monoclinic Cs$_{2}$Mg$_{2}$Po$_{3}$ (C2/m) was studied in r2SCAN+rVV10 shifted to the HSE06 gap, where its refractive index at 589 nm (along b) equals 2.53, its refractive index at 589 nm (nearly perpendicular to the ab plane) equals 2.54 and its refractive index at 589 nm (at 8° from a) equals 2.61. tetragonal GaPd$_{12}$Y$_{3}$ (P4/mmm) was studied in r2SCAN, where its absorption of a small sphere in water (400 to 700 nm) equals 10 μm²/μm³ and its absorption of a small sphere in water (700 to 1350 nm) equals 6.1 μm²/μm³. triclinic S$_{8}$V$_{7}$ (P-1) was studied in HSE06, where its calculated band gap equals 0.73 eV. Within r2SCAN, monoclinic InNi$_{2}$Sc$_{8}$ (C2/m) is found to have a states at the Fermi level per eV per atom of its element (Sc 3d) of 0.89, a states at the Fermi level per eV per atom of its element (Ni 3d) of 0.36, a states at the Fermi level per eV per atom of its element (In 5s) of 0.016 and a states at the Fermi level per eV per atom of its element (In 5p) of 0.24. Within HSE06, HgGeI2 (R3m) is found to have a calculated band gap of 2.32 eV. Within r2SCAN, tetragonal FeTa$_{3}$ (P4/mmm) is found to have a permittivity at 633 nm (ε1) of -5.1 and a permittivity at 633 nm (ε2) of 22. Within r2SCAN, monoclinic Sc$_{7}$Zr$_{3}$ (C2/m) is found to have a resistivity times mean free path along worst axis of 38.1 ×10⁻¹⁶ Ω m². Within r2SCAN + SOC, orthorhombic C$_{5}$H$_{7}$NO$_{3}$ (Fdd2) is found to have a valence spin splitting of 0.00 meV and a conduction spin splitting of 0.00 meV. Within r2SCAN, tetragonal lithium strontium orthosilicate (I-42m) is found to have an electron mass (in the ab plane) of 0.51 m_e and an electron mass (along c) of 0.54 m_e. Within r2SCAN, Pd2CuAu2 (C2/m) is found to have a nearest neighbours (Pd–Cu) of 2.74 Å and a nearest neighbours (Pd–Au) of 2.76 Å. Within r2SCAN+rVV10, Cu2ZrSe3 (P21/m) is found to have a mean Bader basin volume (Cu) of 13.3 Å³, a mean Bader basin volume (Zr) of 13.6 Å³ and a mean Bader basin volume (Se) of 29.9 Å³. Within r2SCAN, Cs3BaTc2O8 (P-3m1) is found to have a mean spins with what they induce (Tc) of 1.5 μB. monoclinic Cl$_{8}$K$_{2}$NpPb (P2/m) was studied in r2SCAN+rVV10 shifted to the HSE06 gap, where its calculated onset above band gap equals 0.41 eV, its onset of direct absorption at 10 per μm equals 4.37 eV, its direct absorption at 589 nm equals 0.0098 per μm and its efficiency of an ideal solar cell 0.5 μm thick by direct absorption equals 11.6 %. HfPd6Te (P4/mmm) was studied in r2SCAN, where its plasma frequency equals 3.67 eV, its rms Fermi velocity equals 3.94 ×10⁵ m/s, its resistivity times mean free path equals 16.3 ×10⁻¹⁶ Ω m², its lowest plasma frequency equals 3.15 eV, its highest plasma frequency equals 3.91 eV and its resistivity times mean free path along best axis equals 14.6 ×10⁻¹⁶ Ω m². tetragonal Br$_{5}$CuRb$_{3}$ (I422) was studied in r2SCAN+U+rVV10, where its mean Bader charge (Rb) equals 0.85 e, its mean Bader charge (Cu) equals 0.79 e and its mean Bader charge (Br) equals -0.67 e. Ti4VIr5 (Pmmm) was studied in r2SCAN, where its calculated band gap with spin-orbit coupling equals 0.00 eV. La2Sc2Sb2P (I4/mmm) was studied in r2SCAN+rVV10, where its states at the Fermi level equals 0.80 per eV per atom. tetragonal CoFeTi$_{6}$ (I4/mmm) was studied in r2SCAN, where its mean Bader charge (Ti) equals 0.51 e, its mean Bader charge (Fe) equals -1.52 e and its mean Bader charge (Co) equals -1.53 e. Within r2SCAN, BaAlGeH (P3m1) is found to have an electron mass (in the ab plane) of 0.28 m_e and an electron mass (along c) of 1.2 m_e. Within r2SCAN, hexagonal Au$_{2}$Ga$_{3}$Mg$_{3}$Rh (P-62m) is found to have an interband ε2 (3 eV) of 16 and an interband ε2 (5 eV) of 5.1. PdZrSe2 (P21/c) was studied in r2SCAN+rVV10, where its nearest neighbours (Pd–Se) equals 2.50 Å and its nearest neighbours (Zr–Se) equals 2.66 Å. Within r2SCAN, orthorhombic CaCu$_{2}$La (Amm2) is found to have a states at the Fermi level per eV per atom of its element (Ca 3d) of 0.48, a states at the Fermi level per eV per atom of its element (La 5d) of 1.50, a states at the Fermi level per eV per atom of its element (La 4f) of 0.13 and a states at the Fermi level per eV per atom of its element (Cu 3d) of 0.076. rhombohedral AuGe$_{2}$Rh (R-3m) was studied in r2SCAN, where its states at Fermi level with spin-orbit coupling equals 0.54 per eV per atom. Within r2SCAN, orthorhombic Ag$_{2}$In$_{3}$La (Immm) is found to have an interband ε2 (3 eV) of 11 and an interband ε2 (5 eV) of 5.2.